First-principles data

* CaZrBi in I4/mmm: r2SCAN+rVV10 shear modulus of elasticity 33 GPa, elastic modulus (E) 82 GPa
* Mn$_{16}$MoSi$_{15}$O$_{48}$ in P1: r2SCAN+U shear modulus of elasticity 46 GPa, elastic modulus (E) 119 GPa
* CaV$_4$O$_6$ in Cmcm: r²SCAN shear modulus of elasticity 82 GPa, elastic modulus (E) 213 GPa
* Sc$_6$Pt$_5$Ge in P2/m: r²SCAN shear modulus of elasticity 33 GPa, elastic modulus (E) 93 GPa